Relaxed structures from a DFT study of anatase TiO2 with 1 In for Ti and 1 P for Ti in 16 formula units; lowest arrangement found, stress-free

They can include metastable forms, forms that only their symmetry keeps from distorting, and reference structures, such as a clean host or a free molecule. Many lattices were held, and may come from another functional. Learned potentials proposed many of the starting structures, and made any amorphous part.

A crystal, started in the anatase structure (InTi14PO32), relaxed in PBEsol with the lattice free:
{"group": "Pm", "cell": {"a": 7.66, "b": 7.43, "c": 9.753, "beta": 90.05}, "sites": [["In", "1b", 0.5042, 0.5, 0.7405], ["O", "1a", 0.0001, 0, 0.9501], ["O", "1a", 0.0117, 0, 0.5298], ["O", "1a", 0.2508, 0, 0.6951], ["O", "1a", 0.2613, 0, 0.2835], ["O", "1a", 0.5011, 0, 0.5618], ["O", "1a", 0.5025, 0, 0.0158], ["O", "1a", 0.7426, 0, 0.2855], ["O", "1a", 0.7726, 0, 0.6919], ["O", "1b", 0.0006, 0.5, 0.9505], ["O", "1b", 0.0042, 0.5, 0.5312], ["O", "1b", 0.2349, 0.5, 0.2839], ["O", "1b", 0.2437, 0.5, 0.6891], ["O", "1b", 0.505, 0.5, 0.9485], ["O", "1b", 0.5058, 0.5, 0.5221], ["O", "1b", 0.7663, 0.5, 0.6913], ["O", "1b", 0.7672, 0.5, 0.2876], ["O", "2c", 0.0036, 0.24, 0.2009], ["O", "2c", 0.0097, 0.2504, 0.7912], ["O", "2c", 0.2512, 0.255, 0.0399], ["O", "2c", 0.2606, 0.2489, 0.4454], ["O", "2c", 0.498, 0.1801, 0.7926], ["O", "2c", 0.5036, 0.2701, 0.2043], ["O", "2c", 0.754, 0.2456, 0.4484], ["O", "2c", 0.7561, 0.2538, 0.0407], ["P", "1a", 0.4537, 0, 0.7202], ["Ti", "1a", 0.2451, 0, 0.4813], ["Ti", "1a", 0.7673, 0, 0.4994], ["Ti", "1a", 0.994, 0, 0.7478], ["Ti", "1b", 0.0042, 0.5, 0.7399], ["Ti", "1b", 0.2435, 0.5, 0.4907], ["Ti", "1b", 0.7479, 0.5, 0.4899], ["Ti", "2c", 0.0031, 0.2517, 0.9972], ["Ti", "2c", 0.2526, 0.2538, 0.2375], ["Ti", "2c", 0.5061, 0.2425, 0.0096], ["Ti", "2c", 0.7576, 0.2488, 0.2419]]}

A crystal, started in the anatase structure (InTi14PO32), relaxed in r2SCAN+rVV10 with the lattice free:
{"group": "Pm", "cell": {"a": 7.67, "b": 7.433, "c": 9.721, "beta": 90.02}, "sites": [["In", "1a", 0.504, 0, 0.2596], ["O", "1a", 0.0009, 0, 0.0486], ["O", "1a", 0.0045, 0, 0.4687], ["O", "1a", 0.2334, 0, 0.7164], ["O", "1a", 0.2443, 0, 0.3099], ["O", "1a", 0.5054, 0, 0.0514], ["O", "1a", 0.5057, 0, 0.4787], ["O", "1a", 0.7654, 0, 0.3075], ["O", "1a", 0.769, 0, 0.7126], ["O", "1b", 0.0005, 0.5, 0.0496], ["O", "1b", 0.0111, 0.5, 0.4716], ["O", "1b", 0.2506, 0.5, 0.3042], ["O", "1b", 0.2628, 0.5, 0.7171], ["O", "1b", 0.5006, 0.5, 0.4376], ["O", "1b", 0.5028, 0.5, 0.9829], ["O", "1b", 0.7406, 0.5, 0.7147], ["O", "1b", 0.7732, 0.5, 0.3073], ["O", "2c", 0.0036, 0.2616, 0.7987], ["O", "2c", 0.01, 0.2494, 0.2096], ["O", "2c", 0.2515, 0.2449, 0.9608], ["O", "2c", 0.2607, 0.2511, 0.5539], ["O", "2c", 0.4969, 0.3208, 0.2085], ["O", "2c", 0.5036, 0.2281, 0.7957], ["O", "2c", 0.7534, 0.2542, 0.5506], ["O", "2c", 0.7562, 0.2463, 0.9599], ["P", "1b", 0.4516, 0.5, 0.2801], ["Ti", "1a", 0.004, 0, 0.2608], ["Ti", "1a", 0.2462, 0, 0.5088], ["Ti", "1a", 0.7496, 0, 0.5094], ["Ti", "1b", 0.2441, 0.5, 0.5191], ["Ti", "1b", 0.7657, 0.5, 0.5], ["Ti", "1b", 0.994, 0.5, 0.2522], ["Ti", "2c", 0.0035, 0.2482, 0.0029], ["Ti", "2c", 0.2528, 0.2459, 0.7627], ["Ti", "2c", 0.5066, 0.2576, 0.9911], ["Ti", "2c", 0.7573, 0.2512, 0.758]]}

A crystal, started in the anatase structure (InTi14PO32), relaxed in LDA with the lattice free:
{"group": "Pm", "cell": {"a": 7.578, "b": 7.378, "c": 9.666, "beta": 90.13}, "sites": [["In", "1a", 0.5047, 0, 0.2592], ["O", "1a", 0.0001, 0, 0.0499], ["O", "1a", 0.0058, 0, 0.4685], ["O", "1a", 0.2327, 0, 0.7156], ["O", "1a", 0.2446, 0, 0.3101], ["O", "1a", 0.5051, 0, 0.0508], ["O", "1a", 0.5059, 0, 0.4786], ["O", "1a", 0.766, 0, 0.3084], ["O", "1a", 0.7675, 0, 0.7131], ["O", "1b", 0.0003, 0.5, 0.05], ["O", "1b", 0.0112, 0.5, 0.4684], ["O", "1b", 0.2519, 0.5, 0.3042], ["O", "1b", 0.2606, 0.5, 0.7169], ["O", "1b", 0.501, 0.5, 0.9852], ["O", "1b", 0.5017, 0.5, 0.4394], ["O", "1b", 0.7386, 0.5, 0.7132], ["O", "1b", 0.7688, 0.5, 0.307], ["O", "2c", 0.0024, 0.2617, 0.7988], ["O", "2c", 0.0092, 0.25, 0.2094], ["O", "2c", 0.2507, 0.244, 0.9608], ["O", "2c", 0.2617, 0.2516, 0.5546], ["O", "2c", 0.4988, 0.3182, 0.2071], ["O", "2c", 0.5027, 0.2294, 0.7954], ["O", "2c", 0.7552, 0.2538, 0.5512], ["O", "2c", 0.7555, 0.2465, 0.9597], ["P", "1b", 0.4565, 0.5, 0.2795], ["Ti", "1a", 0.005, 0, 0.2597], ["Ti", "1a", 0.2526, 0, 0.5101], ["Ti", "1a", 0.7566, 0, 0.5099], ["Ti", "1b", 0.2461, 0.5, 0.518], ["Ti", "1b", 0.7661, 0.5, 0.5012], ["Ti", "1b", 0.9931, 0.5, 0.253], ["Ti", "2c", 0.0027, 0.2486, 0.0034], ["Ti", "2c", 0.2506, 0.2466, 0.7623], ["Ti", "2c", 0.5054, 0.2569, 0.9915], ["Ti", "2c", 0.7549, 0.251, 0.7579]]}
